Calculated properties

Compound  Space group  Functional  Result
Br1 I5 Nb1 Rb2  No. 107  r2SCAN+rVV10  occupation n_4p per Br atom 5.3; centre of gravity of the occupied Br 4p states with respect to the top of the valence band -3.20 eV
Tm3Ir3Ga8  Immm  r²SCAN  occupation n_5d per Tm atom 2.1; occupied Tm 5d band center relative to the Fermi level -2.90 eV; occupation n_5d per Ir atom 8.0; occupied Ir 5d band center relative to the Fermi level -2.98 eV; occupation n_4s per Ga atom 1.0; occupied Ga 4s band center relative to the Fermi level -7.17 eV
Pd1 S6 Ti3  No. 163  r²SCAN  occupation n_4d per Pd atom 9.0; occupied Pd 4d band center relative to the Fermi level -2.98 eV; occupation n_3d per Ti atom 2.7; occupied Ti 3d band center relative to the Fermi level -3.37 eV; occupation n_3p per S atom 4.6; occupied S 3p band center relative to the Fermi level -3.84 eV
Na3Pt4Ge4  I-43m  r²SCAN  occupation n_5d per Pt atom 9.0; occupied Pt 5d band center relative to the Fermi level -4.01 eV; occupation n_4s per Ge atom 1.6; occupied Ge 4s band center relative to the Fermi level -9.12 eV; occupation n_4p per Ge atom 2.9; occupied Ge 4p band center relative to the Fermi level -3.69 eV
Ba2 O6 Pa1 Zr1  No. 123  r²SCAN  occupation n_4d per Zr atom 1.9; occupied Zr 4d band center relative to the Fermi level -6.53 eV; occupation n_2p per O atom 4.9; occupied O 2p band center relative to the Fermi level -5.79 eV
Fe1 In1 N1 Ni2  No. 123  r²SCAN  occupation n_3d per Fe atom 6.7; occupied Fe 3d band center relative to the Fermi level -2.83 eV; occupation n_3d per Ni atom 8.8; occupied Ni 3d band center relative to the Fermi level -2.14 eV; occupation n_5s per In atom 1.3; occupied In 5s band center relative to the Fermi level -7.27 eV
caesium sulfide  No. 194  r2SCAN+rVV10  occupation n_5p per Cs atom 5.9; centre of gravity of the occupied Cs 5p states with respect to the top of the valence band -8.74 eV; occupation n_3p per S atom 5.4; centre of gravity of the occupied S 3p states with respect to the top of the valence band -0.53 eV
Cl5 La1 Na1 Tl1  No. 15  r2SCAN+rVV10  occupation n_3p per Cl atom 5.5; centre of gravity of the occupied Cl 3p states with respect to the top of the valence band -1.39 eV